Computed values

| crystal | space group | theory | lattice constant a [Å] | lattice constant c [Å] | density [g/cm³] | mean distance to the nearest neighbour [Å] |
|---|---|---|---|---|---|---|
| Cu3CoW2Ti2 | #107 | PBE | 4.407 | 11.52 | 10.58 | 2.547 |